Compound & Case & Functional & Remark & Result \\
\hline
a-Ta$_{2}$O$_{5}$ (4.7 OH/nm²) & tetrakis(tert-butoxo)hafnium adsorbed, in-plane cell area 1.27 nm² & transition-state theory on ωB97M-V//r2SCAN+rVV10 & not checked against measurements; crowded by its periodic images; one patch of a glass that a learned potential made; the slab has a lower form & k$_{B}$ T² d ln k$_{des}$/dT for molecular desorption at 250 °C 2.46 eV; 150 °C rate constant for desorption as the intact molecule, as log10(k/s⁻¹) -7.4; 250 °C rate constant for desorption as the intact molecule, as log10(k/s⁻¹) -1.7; 350 °C rate constant for desorption as the intact molecule, as log10(k/s⁻¹) 2.1; 450 °C rate constant for desorption as the intact molecule, as log10(k/s⁻¹) 4.8 \\
a-HfO$_{2}$ (6.7 OH/nm²) & tetrakis(tert-butoxo)hafnium adsorbed on a full inhibitor layer of ethanol (bound by EtOH + OH* → C2H5O* + H2O; 5.9 per nm²), in-plane cell area 1.19 nm² & transition-state theory on optB88-vdW//r2SCAN+rVV10 & not checked against measurements; crowded by its periodic images; one patch of a glass that a learned potential made; with estimated vibrations & k$_{B}$ T² d ln k$_{des}$/dT for molecular desorption at 250 °C 1.34 eV; 150 °C rate constant for desorption as the intact molecule, as log10(k/s⁻¹) 4.8; 250 °C rate constant for desorption as the intact molecule, as log10(k/s⁻¹) 7.9; 350 °C rate constant for desorption as the intact molecule, as log10(k/s⁻¹) 10.0 \\
a-Al$_{2}$O$_{3}$ (7.2 OH/nm²) & 2,2,6,6-tetramethyl-3,5-heptanedione (enol) adsorbed, in-plane cell area 2.22 nm² & transition-state theory on HSE06-D3(BJ)//r2SCAN+rVV10 & not checked against measurements; one patch of a glass that a learned potential made; the slab has a lower form & k$_{B}$ T² d ln k$_{des}$/dT for molecular desorption at 250 °C 1.33 eV; 150 °C rate constant for desorption as the intact molecule, as log10(k/s⁻¹) 2.9; 250 °C rate constant for desorption as the intact molecule, as log10(k/s⁻¹) 6.0; 350 °C rate constant for desorption as the intact molecule, as log10(k/s⁻¹) 8.0; 450 °C rate constant for desorption as the intact molecule, as log10(k/s⁻¹) 9.5 \\
clean (111) surface of copper & bis(ethylcyclopentadienyl)ruthenium adsorbed on a full inhibitor layer of butylamine (bound by BuNH2 → C4H10N* + ½ H2; 6.1 per nm²), less one molecule per cell,, in-plane cell area 1.48 nm² & transition-state theory on optB88-vdW//r2SCAN+rVV10 & not checked against measurements; with estimated vibrations & k$_{B}$ T² d ln k$_{des}$/dT for molecular desorption at 250 °C 0.91 eV; 150 °C rate constant for desorption as the intact molecule, as log10(k/s⁻¹) 7.4; 250 °C rate constant for desorption as the intact molecule, as log10(k/s⁻¹) 9.5; 350 °C rate constant for desorption as the intact molecule, as log10(k/s⁻¹) 10.9 \\
clean (110) surface of tungsten & (diisopropylamino)silane adsorbed on a full inhibitor layer of (dimethylamino)trimethylsilane (bound by SiMe3(NMe2) → SiC5H14N* + ½ H2; 2.0 per nm²), less one molecule per cell,, in-plane cell area 1.48 nm² & transition-state theory on optB88-vdW//r2SCAN+rVV10 & not checked against measurements; with estimated vibrations & k$_{B}$ T² d ln k$_{des}$/dT for molecular desorption at 250 °C 3.10 eV; 150 °C rate constant for desorption as the intact molecule, as log10(k/s⁻¹) -18.2; 250 °C rate constant for desorption as the intact molecule, as log10(k/s⁻¹) -11.1; 350 °C rate constant for desorption as the intact molecule, as log10(k/s⁻¹) -6.3 \\
clean TiN (100) facet & dichlorodimethylsilane adsorbed, in-plane cell area 1.16 nm² & transition-state theory on r2SCAN+rVV10 & not checked against measurements & k$_{B}$ T² d ln k$_{des}$/dT for molecular desorption at 250 °C 1.50 eV; log₁₀ of the Arrhenius prefactor for desorption of the intact molecule, in s⁻¹, at 250 °C 17.9; 150 °C rate constant for desorption as the intact molecule, as log10(k/s⁻¹) 0.0; 250 °C rate constant for desorption as the intact molecule, as log10(k/s⁻¹) 3.4; 350 °C rate constant for desorption as the intact molecule, as log10(k/s⁻¹) 5.7; 450 °C rate constant for desorption as the intact molecule, as log10(k/s⁻¹) 7.4 \\
a-SiO$_{2}$ (4.1 OH/nm²) & Si2H6 adsorbed, in-plane cell area 1.45 nm² & transition-state theory on optB88-vdW//r2SCAN+rVV10 & not checked against measurements; one patch of a glass that a learned potential made; the slab has a lower form & k$_{B}$ T² d ln k$_{des}$/dT for molecular desorption at 250 °C 0.59 eV; 150 °C rate constant for desorption as the intact molecule, as log10(k/s⁻¹) 8.3; 250 °C rate constant for desorption as the intact molecule, as log10(k/s⁻¹) 9.7; 350 °C rate constant for desorption as the intact molecule, as log10(k/s⁻¹) 10.6; 450 °C rate constant for desorption as the intact molecule, as log10(k/s⁻¹) 11.2 \\
bare Ru(0001) & tetrakis(ethylmethylamido)hafnium adsorbed on a full inhibitor layer of trimethoxy(propyl)silane (bound by Si(nPr)(OMe)3 → SiC6H15O3* + ½ H2; 1.9 per nm²), less one molecule per cell,, 1.57 nm² cell & transition-state theory on optB88-vdW//r2SCAN+rVV10 & not checked against measurements; the inhibitors move aside, over an unknown barrier; with estimated vibrations & k$_{B}$ T² d ln k$_{des}$/dT for molecular desorption at 250 °C 1.92 eV; 150 °C rate constant for desorption as the intact molecule, as log10(k/s⁻¹) 0.9; 250 °C rate constant for desorption as the intact molecule, as log10(k/s⁻¹) 5.3; 350 °C rate constant for desorption as the intact molecule, as log10(k/s⁻¹) 8.3 \\
amorphous Si3N4 with 4.3 NH2 and 4.3 NH per nm² & HfCl4 adsorbed on a full inhibitor layer of butanoic acid (bound by nPrCOOH + NH2* → C4H7O2* + NH3; 4.3 per nm²), 1.16 nm² cell & transition-state theory on HSE06-D3(BJ)//r2SCAN+rVV10 & not checked against measurements; one patch of a glass that a learned potential made; the slab has a lower form; with estimated vibrations & k$_{B}$ T² d ln k$_{des}$/dT for molecular desorption at 250 °C 1.33 eV; 150 °C rate constant for desorption as the intact molecule, as log10(k/s⁻¹) 3.0; 250 °C rate constant for desorption as the intact molecule, as log10(k/s⁻¹) 6.0; 350 °C rate constant for desorption as the intact molecule, as log10(k/s⁻¹) 8.1 \\
monoclinic ZrO$_{2}$($\bar{1}$11), hydroxylated (4.5 bridging OH per nm²) & bis(ethylcyclopentadienyl)ruthenium adsorbed on a full inhibitor layer of trimethoxy(propyl)silane (bound by Si(nPr)(OMe)3 + H* → SiC5H13O2* + CH4O; 2.3 per nm²), less one molecule per cell,, in-plane cell area 1.33 nm² & transition-state theory on ωB97M-V//r2SCAN+rVV10 & not checked against measurements; with estimated vibrations & k$_{B}$ T² d ln k$_{des}$/dT for molecular desorption at 250 °C 1.28 eV; 150 °C rate constant for desorption as the intact molecule, as log10(k/s⁻¹) 3.0; 250 °C rate constant for desorption as the intact molecule, as log10(k/s⁻¹) 5.9; 350 °C rate constant for desorption as the intact molecule, as log10(k/s⁻¹) 7.9 \\
OH-covered wurtzite CoO(0001) (5.7 bridging OH/nm²) as a model for the native oxide on Co & acetylacetone (enol) adsorbed, in-plane cell area 1.40 nm² & transition-state theory on r2SCAN+rVV10 & not checked against measurements & k$_{B}$ T² d ln k$_{des}$/dT for molecular desorption at 250 °C 0.77 eV; log₁₀ of the Arrhenius prefactor for desorption of the intact molecule, in s⁻¹, at 250 °C 17.6; 150 °C rate constant for desorption as the intact molecule, as log10(k/s⁻¹) 8.4; 250 °C rate constant for desorption as the intact molecule, as log10(k/s⁻¹) 10.2; 350 °C rate constant for desorption as the intact molecule, as log10(k/s⁻¹) 11.3; 450 °C rate constant for desorption as the intact molecule, as log10(k/s⁻¹) 12.2 \\
H-terminated Si(100)-(2×1), one H per surface dimer atom & (2,4-dimethylpentadienyl)(ethylcyclopentadienyl)ruthenium adsorbed, in-plane cell area 1.18 nm² & transition-state theory on HSE06-D3(BJ)//r2SCAN+rVV10 & not checked against measurements; crowded by its periodic images & k$_{B}$ T² d ln k$_{des}$/dT for molecular desorption at 250 °C 0.68 eV; 150 °C rate constant for desorption as the intact molecule, as log10(k/s⁻¹) 9.6; 250 °C rate constant for desorption as the intact molecule, as log10(k/s⁻¹) 11.2; 350 °C rate constant for desorption as the intact molecule, as log10(k/s⁻¹) 12.2; 450 °C rate constant for desorption as the intact molecule, as log10(k/s⁻¹) 13.0 \\